Calculated properties

Crystal	Case	Method	Remark	ΔH(298 K) of reaction [eV]
the reaction 1/2 [RuCl2(CO)3]2(g) + H2O(g) → Ru(s) + CO2(g) + 2 CO(g) + 2 HCl(g)	-	CCSD(T) with measured sublimation enthalpies	-	1.73
reaction 3 Ni(iPr-amd)2(g) + AlCl3(g) + 3/2 H2(g) → Ni3Al(s) + 3 HiPr-amd(g) + 3 CH3CHCH2(g) + 3 CH3CCH(g) + 3 CH3CN(g) + 3 HCl(g) + 3 NH3(g)	HiPr-amd: N,N'-diisopropylacetamidine, iPr-amd: N,N'-diisopropylacetamidinate	ωB97M(2) with measured sublimation enthalpies and rev-vdW-DF2's formation energy of the solid	the same calculation in ωB97M-V missed its lab check	8.71
reaction Ni(iPr-dad)2(g) + Al(CH3)3(g) → NiAl(s) + 4 CH3CH(CH3)NCH2(g) + 2/3 CH3CCH(g) + 1/2 C2H4(g) + 1/6 H2(g)	iPr-dad: 1,4-diisopropyl-1,4-diazabutadiene	ωB97M(2) with measured sublimation enthalpies and rev-vdW-DF2's formation energy of the solid	the same calculation in ωB97M-V missed its lab check	1.70
net deposition reaction 5Mo(CO)6(g) + 6SiH2I2(g) = Mo5Si3(s) + 3SiI4(g) + 30CO(g) + 6H2(g)	-	ωB97M-V with measured sublimation enthalpies and rev-vdW-DF2's formation energy of the solid	this method missed its lab check	7.44
the reaction Co(CO)4(g) + 6 SiH2Cl2(g) → CoSi2(s) + 4 SiHCl3(g) + 4 CO(g) + 4 H2(g)	-	ωB97M(2) with measured sublimation enthalpies and rev-vdW-DF2's formation energy of the solid	the same calculation in ωB97M-V missed its lab check	1.02
the reaction MoI4(g) + 12 SiH2Cl2(g) → MoSi2(s) + 8 SiHCl3(g) + 2 SiI2(g) + 8 H2(g)	-	ωB97M-V with measured sublimation enthalpies and rev-vdW-DF2's formation energy of the solid	this method missed its lab check	-2.10
Al(C$_{2}$H$_{5}$)$_{3}$(g) + 12 Ti(CH$_{3}$)Cl$_{3}$(g) -> Ti$_{3}$Al(s) + 9 TiCl$_{4}$(g) + 9 C$_{2}$H$_{2}$(g) + 33/2 H$_{2}$(g)	-	ωB97M-V with measured sublimation enthalpies and rev-vdW-DF2's formation energy of the solid	this method missed its lab check	24.02
reaction ScCp3(g) + 1/2 Si2Cl6(g) + 3 H2(g) → ScSi(s) + 3 CpH(g) + 3 HCl(g)	-	CCSD(T) with measured sublimation enthalpies and rev-vdW-DF2's formation energy of the solid	-	3.94
reaction 5 Ti(CH$_{3}$CH(CH$_{3}$)O)4(g) + 6 SiH$_{3}$Cl(g) -> Ti$_{5}$Si$_{3}$(s) + 20 CH$_{3}$C(CH$_{3}$)O(g) + 3 SiH$_{2}$Cl$_{2}$(g) + 16 H$_{2}$(g), per formula unit of Ti$_{5}$Si$_{3}$	-	ωB97M-V with measured sublimation enthalpies and rev-vdW-DF2's formation energy of the solid	this method missed its lab check	23.13
the reaction Al(CH3CH(CH2)CH3)3(g) + 1/3 [CuI]3(g) → Cu(s) + Al(CH3CH(CH2)CH3)2I(g) + CH3C(CH2)CH3(g) + 1/2 H2(g)	-	ωB97M(2) with measured sublimation enthalpies	the same calculation in ωB97M-V missed its lab check	0.07
reaction 5 RhF6(g) + 13 SiH3CH3(g) → Rh5Si3(s) + 10 SiF3CH3(g) + 39/2 H2(g) + 3 CH3(g)	-	CCSD(T) with measured sublimation enthalpies and rev-vdW-DF2's formation energy of the solid	-	-97.40
reaction Al(CH3CH(CH2)CH3)3(g) + Ru(chd)(CO)3(g) → RuAl(s) + chd(g) + 3 CH3C(CH2)CH3(g) + 3 CO(g) + 3/2 H2(g)	chd: 1,3-cyclohexadiene	ωB97M(2) with measured sublimation enthalpies and rev-vdW-DF2's formation energy of the solid	the same calculation in ωB97M-V missed its lab check	3.06
reaction Ir(CH2CHCHCH2)Cp(g) + 1/2 CH3CH2OH(g) → Ir(s) + CpH(g) + CH2CHCHCH2(g) + 1/2 CH3CHO(g)	-	CCSD(T) with measured sublimation enthalpies	-	0.32
the reaction Ti(CH3)2Cp2(g) + Si2H6(g) → TiSi2(s) + 4 CH3CCH(g) + 3 H2(g)	-	ωB97M(2) with measured sublimation enthalpies and rev-vdW-DF2's formation energy of the solid	the same calculation in ωB97M-V missed its lab check	4.94
the reaction Ni(tmeda)Cl2(g) + 6 [AlH(CH3)2]2(g) → NiAl3(s) + 7 Al(CH3)3(g) + 2 Al(CH3)2Cl(g) + CH3N(CH3)CH2CH2NCH2(g) + 13/2 H2(g)	tmeda: tetramethylethylenediamine	ωB97M-V with measured sublimation enthalpies and rev-vdW-DF2's formation energy of the solid	this method missed its lab check	1.72
Pt(CH$_{3}$)$_{2}$(CO)$_{2}$ (g) + 2 NH$_{3}$ (g) = Pt (s) + 2 HCN (g) + 2 CO (g) + 5 H$_{2}$ (g)	-	ωB97M(2) with measured sublimation enthalpies	the same calculation in ωB97M-V missed its lab check	4.10
overall reaction NiCl$_{2}$(g) + SiH$_{4}$(g) = Ni(s) + SiCl$_{2}$(g) + 2H$_{2}$(g)	-	CCSD(T) with measured sublimation enthalpies	-	-1.21
reaction NiCp(NO)(g) + 2 SiH3N(CH3)2(g) → NiSi2(s) + 3/5 CpH(g) + C2H2(g) + 3 HCN(g) + CO(g) + 36/5 H2(g)	-	ωB97M-V with measured sublimation enthalpies and rev-vdW-DF2's formation energy of the solid	this method missed its lab check	3.53
the reaction Ti(N(CH3)2)3Cp(g) + 8 Al(CH3)2Cl(g) + 9/2 H2(g) → Al3Ti(s) + AlCp(g) + 4 Al(CH3)Cl2(g) + 3 HCN(g) + 15 CH4(g)	-	CCSD(T) with measured sublimation enthalpies and rev-vdW-DF2's formation energy of the solid	-	-2.40
the reaction 2 Ni(CH2CHCH2)Cp(g) + 101/14 Al(CH3)3(g) → Ni2Al3(s) + 2 Al(CH3)2Cp(g) + 31/14 AlCp(g) + 11/14 H2(g) + 88/7 CH4(g)	-	ωB97M-V with measured sublimation enthalpies and rev-vdW-DF2's formation energy of the solid	this method missed its lab check	-8.51
the reaction Ti(CH3)2Cp2(g) + 10 SiH2Cl2(g) → TiSi(s) + CpH(g) + 2 SiHCl3(g) + 7 SiCl2(g) + 7 CH4(g)	-	CCSD(T) with measured sublimation enthalpies and rev-vdW-DF2's formation energy of the solid	-	4.41
reaction 3/2 [Cu(Me-amd)]2(g) + 4 Al(CH3)3(g) → Cu3Al(s) + 3 Al(Me-amd)(CH3)2(g) + 6 CH3(g)	Me-amd: N,N'-dimethylacetamidinate	ωB97M-V with measured sublimation enthalpies and rev-vdW-DF2's formation energy of the solid	this method missed its lab check	3.68
reaction TaH3Cp2(g) + 4 SiHCl3(g) + 13/6 H2(g) → TaSi2(s) + 10/3 CH3CCH(g) + 2 SiCl2(g) + 8 HCl(g)	-	ωB97M(2) with measured sublimation enthalpies and rev-vdW-DF2's formation energy of the solid	the same calculation in ωB97M-V missed its lab check	13.10
reaction 3/2 ScCp2Cl(g) → Sc(s) + 1/2 ScCl3(g) + 15/2 C2H2(g)	-	ωB97M-V with measured sublimation enthalpies	this method missed its lab check	18.77
reaction Rh(acac)(cod)(g) + 3/4 (CH3)3CNH2(g) → Rh(s) + 15/4 CH3CHCH2(g) + 2 CH2CO(g) + 3/4 HCN(g)	acac: acetylacetonate, cod: 1,5-cyclooctadiene	CCSD(T) with measured sublimation enthalpies	-	4.61
reaction MoCp(CO)2(NO)(g) + 4 O2(g) → Mo(s) + 4 CO2(g) + 3 CO(g) + 5/2 H2(g) + 1/2 N2(g)	-	ωB97M-V with measured sublimation enthalpies	this method missed its lab check	-17.76
reaction NbH3Cp2(g) + 13/3 SiH2I2(g) → NbSi2(s) + cyclo[CH(SiH3)CHCHCHCH](g) + 5/3 CH3CCH(g) + 4/3 SiI2(g) + 1/2 H2(g) + 6 HI(g)	-	ωB97M(2) with measured sublimation enthalpies and rev-vdW-DF2's formation energy of the solid	the same calculation in ωB97M-V missed its lab check	6.87
reaction Ti(N(CH3)2)3Cp(g) + 11 AlH(CH3)2(g) → TiAl(s) + 10 Al(CH3)3(g) + 3 HCN(g) + 7/2 H2(g)	-	ωB97M(2) with measured sublimation enthalpies and rev-vdW-DF2's formation energy of the solid	the same calculation in ωB97M-V missed its lab check	-1.57
the reaction 6 AlH3(N(CH3)3)(g) + 2 WOF4(g) → W(s) + WO2F2(g) + 6 AlF(g) + 6 N(CH3)3(g) + 9 H2(g)	-	ωB97M-V with measured sublimation enthalpies	this method missed its lab check	3.42
reaction NiCp(NO)(g) + 5/2 SiH2I2(g) → NiSi(s) + cyclo[CH(SiI3)CHCHCHCH](g) + 1/2 SiI2(g) + 1/2 I2(g) + NH3(g) + H2O(g)	-	CCSD(T) with measured sublimation enthalpies and rev-vdW-DF2's formation energy of the solid	-	-3.26
the reaction Co(acac)2(g) + CH3CH(CH3)OH(g) → Co(s) + CH3C(CH3)O(g) + 4 C2H4(g) + 2 CO2(g)	acac: acetylacetonate	ωB97M(2) with measured sublimation enthalpies	the same calculation in ωB97M-V missed its lab check	2.66